DFT results

amorphous Ga-Zn-O with Ga:Zn = 5:1, Ga atom (with a share of the trapped electrons; neighbours O at 1.86, 1.90 and 1.94 Å; nearest metal Ga at 2.48 Å; 3.92 Å from the defect) at interstitial H (charge -1; as a hydroxyl; nearest metals Ga at 2.4 Å, Ga at 2.5 Å, Ga at 2.5 Å, Ga at 2.7 Å and Ga at 2.9 Å) / HSE06 ΔSCF on r²SCAN geometries (remark: not checked against measurements; a learned potential made the glass; metals trap two of the electrons; includes a lasting rearrangement of the glass; without the cell's charged background, about 0.2 eV higher per unit of positive charge) / Ga 2p core-level binding energy shift relative to the Ga average in the defect-free film -0.19 eV
amorphous In-Ga-O with In:Ga = 1:1, Ga atom (with a share of the trapped electrons; neighbours O at 1.87, 1.97 and 2.04 Å; nearest metal Ga at 2.54 Å; 3.99 Å from the defect) at an O vacancy holding one H (charge -1; as H on metal; the missing O was bonded to 2 In and 2 Ga; nearest metals Ga at 1.9 Å, In at 2.1 Å, In at 2.2 Å, Ga at 2.3 Å and Ga at 3.6 Å) / r²SCAN ΔSCF (remark: not checked against measurements; a learned potential made the glass; metals trap two of the electrons, and in HSE06 such forms are almost never as stable as charge +1; without the cell's charged background, about 0.2 eV higher per unit of positive charge) / Ga 2p core-level binding energy shift relative to the Ga average in the defect-free film -0.51 eV
amorphous In-Ga-Zn-O (In:Ga:Zn = 3:2:1), Ga atom (with a share of the trapped electrons; neighbours O at 1.84, 1.91 and 1.96 Å; nearest metal Ga at 2.54 Å; 3.81 Å from the defect) at an O vacancy holding one H (charge -1; as H on metal; the missing O was bonded to 2 In and 2 Ga; nearest metals Ga at 1.7 Å, Ga at 1.9 Å, In at 2.9 Å, In at 3.4 Å and In at 3.4 Å) / r²SCAN ΔSCF (remark: not checked against measurements; a learned potential made the glass; it may ionize in a larger cell; metals trap two of the electrons, and in HSE06 such forms are almost never as stable as charge +1; includes a lasting rearrangement of the glass; without the cell's charged background, about 0.2 eV higher per unit of positive charge) / Ga 2p core-level binding energy shift relative to the Ga average in the defect-free film -0.45 eV
amorphous In-Ga-Zn-O (In:Ga:Zn = 1:4:1), Ga atom (with a share of the trapped electrons; neighbours O at 1.83, 1.88 and 1.94 Å; nearest metal Zn at 2.40 Å; 1.74 Å from the defect) at an O vacancy (charge 0; the missing O was bonded to 1 Ga and 2 Zn; nearest metals Zn at 1.5 Å, Ga at 1.7 Å, Zn at 1.9 Å, Ga at 3.2 Å and In at 3.6 Å) / r²SCAN ΔSCF (remark: not checked against measurements; a learned potential made the glass; includes a lasting rearrangement of the glass) / Ga 2p core-level binding energy shift relative to the Ga average in the defect-free film -0.51 eV
gallium monophosphide, complex of the gallium vacancy and the phosphorus vacancy, charge -2, atom: Ga with 4 P at 2.31 to 2.39 Å, 3.8 Å from the defect / HSE06 ΔSCF on r²SCAN geometries (remark: such values missed their lab check, which had only other elements; one k-point can split like atoms by about 0.3 eV) / Ga 2p core-level shift (CLS) referenced to the ideal bulk crystal -0.86 eV
amorphous In-Ga-Zn-O (In:Ga:Zn = 2:3:1), Ga atom (neighbours O at 1.84, 1.85 and 1.86 Å; H at 1.56 Å; nearest metal Ga at 3.13 Å; 1.56 Å from the defect) at an O vacancy holding two H (charge 0; as two H on metals; the missing O was bonded to 1 In and 2 Ga; nearest metals Ga at 2.0 Å, In at 2.1 Å, Ga at 2.5 Å, In at 3.0 Å and Ga at 3.4 Å) / HSE06 ΔSCF on r²SCAN geometries (remark: not checked against measurements; a learned potential made the glass) / Ga 2p core-level binding energy shift relative to the Ga average in the defect-free film -0.40 eV
amorphous In-Ga-Zn-O (In:Ga:Zn = 1:2:1), metal atom (of those within 4 Å) whose 1s level changes most at interstitial H (charge +1) / HSE06 ΔSCF on r²SCAN geometries (remark: not checked against measurements; a learned potential made the glass; without the cell's charged background, about 0.2 eV higher per unit of positive charge; some sites include a lasting rearrangement of the glass) / average Ga 2p binding energy shift for 9 sites occupied by Ga, with respect to the Ga average in the defect-free film 0.19 eV / minimum Ga 2p core-level binding-energy shift over 9 Ga sites (relative to the Ga mean in the defect-free film) -0.25 eV / XPS binding-energy shift of Ga 2p from the gallium average in the defect-free film (highest value among 9 sites where the probed atom is Ga) 0.86 eV / mean Ga 2p binding energy of the 5 sites bound to 4 O minus that of all Ga atoms in the defect-free film 0.17 eV / mean Ga 2p binding energy of the 4 sites bound to 5 O minus that of all Ga atoms in the defect-free film 0.21 eV / average In 3d binding energy shift for 10 sites occupied by In, with respect to the In average in the defect-free film 0.47 eV
pseudomorphic Al₀.₂₅Ga₀.₇₅N layer on a GaN(0001) substrate, Ga atom (bonded to 3 N at 1.96 to 2.00 Å; 1.9 Å from the defect's centre; 0.9 Å into the Al0.25Ga0.75N from the interface at the N face (000-1) of GaN) at an N vacancy (charge 0; spin moment 1 μB; 1.6 Å into the Al0.25Ga0.75N from the interface at the N face (000-1) of GaN) in a stack / HSE06 ΔSCF (remark: atoms' shifts narrowly missed their lab check; one small model of the interface; the alloy is an ordered stand-in; the mean of any spin-split line) / E_B(Ga 2p, with defect) − E_B(Ga 2p, same atom without defect) -0.30 eV
amorphous In-Ga-Zn-O (In:Ga:Zn = 1:3:2), random atom, free of defects / LAK ΔSCF on r²SCAN geometries (remark: not checked against measurements; a learned potential made the glass) / mean Ga 2p core-level binding-energy shift over 16 sites (relative to the Ga mean in the defect-free film) -0.05 eV / ΔBE(Ga 2p) relative to the Ga mean in the defect-free film (min of 16 sites) -0.56 eV / E_b(Ga 2p, highest of 16 sites) − E_b(Ga 2p, defect-free film mean) 0.33 eV / Ga 2p binding energy shift scatter (1σ, 16 sites) 0.22 eV / mean Ga 2p binding energy of the 13 sites bound to 4 O minus that of all Ga atoms in the defect-free film -0.04 eV / mean Ga 2p binding energy of the 3 sites bound to 5 O minus that of all Ga atoms in the defect-free film -0.07 eV
GaN(1-100)–SiO₂ interface structure, Ga atom (bonded to 1 H at 1.54 Å and 3 N at 1.97 to 2.01 Å; bonded to the added H; 0.7 Å into the GaN from the interface) at an N vacancy with added 2 H (charge 0; spin moment 1 μB; 0.3 Å into the amorphous SiO2 from the interface) in a stack / PBEsol ΔSCF on HSE06 geometries (remark: atoms' shifts narrowly missed their lab check; one small model of the interface; the mean of any spin-split line; atoms move off their sites; a lower structure may be missing) / E_B(Ga 2p) − ⟨E_B⟩(Ga 2p inside defect-free GaN) -0.17 eV
amorphous Al2O3 on amorphous InGa3Zn2O8, Ga atom (bonded to 5 O at 1.85 to 2.29 Å; bonded to the added O; 1.4 Å into the amorphous InGa3Zn2O8 from the interface) at interstitial O (charge -2; 0.8 Å into the amorphous InGa3Zn2O8 from the interface) in a stack / PBEsol ΔSCF on HSE06 geometries (remark: atoms' shifts narrowly missed their lab check; one small model of the interface; includes a wider rearrangement of the stack; atoms move off their sites) / gallium 2p binding energy minus its average over the interior of the amorphous InGa₃Zn₂O₈ lacking the defect -0.60 eV / Ga 2p initial-state shift with respect to the average binding energy in the interior of the amorphous InGa₃Zn₂O₈ without the defect -0.67 eV / screening contribution to the Ga 2p binding-energy shift with respect to the average inside the a-InGa₃Zn₂O₈ without the defect 0.07 eV
amorphous In-Ga-O with In:Ga = 1:5, Ga atom (neighbours O at 1.81, 1.83, 1.83 and 1.88 Å; nearest metal Ga at 2.99 Å; 2.67 Å from the defect) at interstitial H (charge +1; as a hydroxyl; nearest metals Ga at 2.4 Å, Ga at 2.5 Å, Ga at 2.7 Å, Ga at 2.7 Å and In at 3.5 Å) / HSE06 ΔSCF on r²SCAN geometries (remark: not checked against measurements; a learned potential made the glass; includes a lasting rearrangement of the glass; without the cell's charged background, about 0.2 eV higher per unit of positive charge) / Ga 2p core-level binding energy shift relative to the Ga average in the defect-free film -0.13 eV
amorphous In-Ga-O with In:Ga = 1:2, Ga atom (neighbours O at 1.79, 1.83, 1.84 and 1.89 Å; nearest metal Ga at 2.96 Å), defect-free, melt-quenched sample 7 / r²SCAN ΔSCF (remark: not checked against measurements; a learned potential made the glass) / Ga 2p core-level binding energy shift relative to the Ga average in the defect-free film -0.37 eV
amorphous In-Ga-Zn oxide (In:Ga:Zn = 2:1:1), Ga atom (with a share of the trapped electrons; neighbours O at 1.84, 1.87 and 1.90 Å; nearest metal In at 2.65 Å; 1.56 Å from the defect) at an O vacancy with one H 2.6 Å away (charge -1; as H on metal; the missing O was bonded to 1 In, 1 Ga and 2 Zn; the metals nearest to the vacant site are Ga at 1.6 Å, In at 1.7 Å, Zn at 2.2 Å, Zn at 2.3 Å and Zn at 3.6 Å) / LAK ΔSCF on r²SCAN geometries (remark: not checked against measurements; a learned potential made the glass; metals trap two of the electrons, and in HSE06 such forms are almost never as stable as charge +1; without the cell's charged background, about 0.2 eV higher per unit of positive charge) / Ga 2p core-level binding energy shift relative to the Ga average in the defect-free film -0.56 eV
amorphous Ga-Zn oxide (Ga:Zn = 2:1), Ga atom (neighbours O at 1.90, 1.91, 1.98 and 1.98 Å; H at 1.59 Å; nearest metal Ga at 2.89 Å; 1.59 Å from the defect) at interstitial H (charge -1; as H on metal; nearest metals Ga at 1.6 Å, Ga at 2.5 Å, Zn at 2.6 Å, Ga at 2.9 Å and Ga at 3.1 Å) / HSE06 ΔSCF on r²SCAN geometries (remark: not checked against measurements; a learned potential made the glass; usually not the lowest form at this charge; without the cell's charged background, about 0.2 eV higher per unit of positive charge) / Ga 2p core-level binding energy shift relative to the Ga average in the defect-free film -0.82 eV
amorphous In-Ga-O with In:Ga = 2:1, Ga atom (neighbours O at 1.81, 1.86, 1.92 and 1.97 Å; nearest metal Ga at 2.85 Å; 3.72 Å from the defect) at an O vacancy (charge +2; the missing O was bonded to 2 In and 1 Ga; nearest metals Ga at 2.0 Å, In at 2.3 Å, In at 2.5 Å, Ga at 2.7 Å and In at 3.0 Å) / r²SCAN ΔSCF (remark: not checked against measurements; a learned potential made the glass; without the cell's charged background, about 0.2 eV higher per unit of positive charge) / Ga 2p core-level binding energy shift relative to the Ga average in the defect-free film 0.39 eV